Simulation summary

| Crystal | Space group | Theory | Result |
|---|---|---|---|
| K2SbBr5 | C2 | r²SCAN+rVV10 | hole eff. mass (b direction) 0.88 m₀; hole effective mass along [001] 1.2 m₀; effective mass of holes normal to the (100) plane 48 m₀ |
| Sr3Th3UN8 | R-3m | r²SCAN | hole effective mass in the ab plane 1.1 m₀; hole effective mass along [001] 4.8 m₀ |
| berlinite (AlPO4) | P3121 | r²SCAN | hole effective mass in the ab plane 15 m₀; hole effective mass along [001] 3.6 m₀ |
| Nb3SCl7 | P3m1 | r²SCAN+rVV10 | hole effective mass in the ab plane 7.0 m₀; hole effective mass along [001] 11 m₀ |
| (H3O)UO2(HSeO3)(SeO4) | P21/c | r²SCAN+rVV10 | hole eff. mass (b direction) 8.2 m₀; valence-band hole effective mass at an angle of 17° to the reciprocal axis a* 11 m₀; mh at 17° to [001] 34 m₀ |
| Li2CuSiS4 | Pmn21 | r²SCAN | hole effective mass along a 0.51 m₀; hole effective mass along [001] 4.2 m₀; hole eff. mass (b direction) 8.1 m₀ |
| NH4Eu(SO4)2 | P21/c | r²SCAN+rVV10 | m* of holes at 2° from the normal to (001) 8.8 m₀; hole eff. mass (b direction) 20 m₀; effective mass of holes at 2° to the a-axis 47 m₀ |
| Sr3CdBr6Cl2 | C2/m | r²SCAN+rVV10 | m* of holes at 14° from the normal to (001) 2.9 m₀; hole eff. mass (b direction) 8.0 m₀; effective mass of holes at 14° to the a-axis 15 m₀ |
| CaLuCuSeS2 | Cmcm | r²SCAN | hole effective mass along a 0.58 m₀; hole effective mass along [001] 0.88 m₀; hole eff. mass (b direction) 8.9 m₀ |
| CsNaU2O7 | P4/mmm | r²SCAN | hole effective mass in the ab plane 1.7 m₀; hole effective mass along [001] 0.74 m₀ |
| Li2Mn3F8 | P-1 | r²SCAN+U | m* of holes at 10° from the normal to (001) 7.8 m₀; valence-band hole effective mass at an angle of 19° to the reciprocal axis a* 32 m₀ |
| AgTeO2(NO3) | Pbcn | r²SCAN | hole effective mass along a 1.4 m₀; hole effective mass along [001] 5.8 m₀ |
| PtP2S6 | C2 | r²SCAN+rVV10 | hole eff. mass (b direction) 1.2 m₀; valence-band hole effective mass at an angle of 5° to the reciprocal axis a* 1.4 m₀; mh at 5° to [001] 4.2 m₀ |
| CsTl2F7 | Cmmm | r²SCAN | hole effective mass along a 4.2 m₀; hole eff. mass (b direction) 7.6 m₀; hole effective mass along [001] 10 m₀ |
| Cs3Na2PuCl9 | P-3m1 | r²SCAN+rVV10 | hole effective mass in the ab plane 2.5 m₀ |
| C16H18RuS2 | P-1 | r²SCAN+rVV10 | effective mass of holes at 16° to the a-axis 7.4 m₀; effective hole mass at 18 degrees from the direction perpendicular to the a–c plane 13 m₀; mh at 13° to [001] 44 m₀ |
| BiAlTe3 | P21/m | r²SCAN+rVV10 | hole eff. mass (b direction) 0.25 m₀; effective mass of holes at 3° to the a-axis 3.2 m₀; m* of holes at 3° from the normal to (001) 8.7 m₀ |
| GaAsO4 | C2221 | r²SCAN | hole effective mass along a 4.4 m₀; hole effective mass along [001] 5.3 m₀; hole eff. mass (b direction) 12 m₀ |
| C11H15ClN4O | P-1 | r²SCAN+rVV10 | hole effective mass along [110] 3.1 m₀; effective mass of holes at 21° to the a-axis 12 m₀; hole effective mass perpendicular to the ab plane 36 m₀ |
| SrYAgS3 | Cmcm | r²SCAN | hole effective mass along a 0.81 m₀; hole effective mass along [001] 0.95 m₀; hole eff. mass (b direction) 1.9 m₀ |
| ZnCr3O(PO4)3 | P21/m | r²SCAN+U | hole eff. mass (b direction) 3.1 m₀ |
| C2H8CoMoN2O4 | P21/c | r²SCAN+rVV10 | hole eff. mass (b direction) 8.2 m₀; hole effective mass along [001] 14 m₀ |
| BaCdOTe | P63mc | r²SCAN+rVV10 | hole effective mass in the ab plane 0.56 m₀; hole effective mass along [001] 3.6 m₀ |
| InSI | Pmmn | r²SCAN+rVV10 | hole effective mass along a 0.24 m₀; hole effective mass along [001] 1.3 m₀; hole eff. mass (b direction) 4.5 m₀ |
| SrCaSn2S4 | P2/m | r²SCAN+rVV10 | m* of holes at 6° from the normal to (001) 0.32 m₀; effective mass of holes at 6° to the a-axis 0.40 m₀; hole eff. mass (b direction) 0.42 m₀ |
| CoSCl | Pmmn | r²SCAN+rVV10 | hole eff. mass (b direction) 0.097 m₀; hole effective mass along a 4.7 m₀; hole effective mass along [001] 18 m₀ |
| MnAs2Se4 | C2/m | r²SCAN+rVV10 | hole eff. mass (b direction) 0.68 m₀; valence-band hole effective mass at an angle of 9° to the reciprocal axis a* 0.91 m₀; mh at 9° to [001] 8.4 m₀ |
| RbLiHfS3 | Cmcm | r²SCAN | hole effective mass along a 0.28 m₀; hole effective mass along [001] 0.78 m₀; hole eff. mass (b direction) 8.1 m₀ |
| NaAlTi3O8 | Cm | r²SCAN | m* of holes at 19° from the normal to (001) 2.6 m₀; hole eff. mass (b direction) 4.2 m₀; effective mass of holes at 19° to the a-axis 7.9 m₀ |
| ZnSnSbAs | R3m | r²SCAN+rVV10 | hole effective mass in the ab plane 0.18 m₀; hole effective mass along [001] 0.82 m₀ |
| C11H12N4O8Zn2 | P-1 | r²SCAN+rVV10 | m* of holes at 18° from the normal to (001) 3.1 m₀; effective mass of holes at 16° to the a-axis 16 m₀; effective hole mass at 4 degrees from the direction perpendicular to the a–c plane 27 m₀ |
| Na2YWO4(PO4) | Ibca | r²SCAN | hole eff. mass (b direction) 9.6 m₀; hole effective mass along a 14 m₀; hole effective mass along [001] 24 m₀ |